Simulation summary

clean NiSi(010) (Pnma setting, b the shortest axis), surface Si atom (bonded to 4 Ni and Si, and to C of the adsorbate; level with the adsorbate-free surface's top heavy atom) beside intact adsorbed COS, at a coverage of 0.89/nm² | r2SCAN+rVV10 (remark: the thin slab distorts; the surface is metastable, as it has a lower form) | min. Si-Ni bond distance 2.25 Å | maximum Si–Ni bond length 2.39 Å | internuclear distance of the silicon-silicon bond 2.52 Å | Si(surface)-C(adsorbate) bond distance 1.90 Å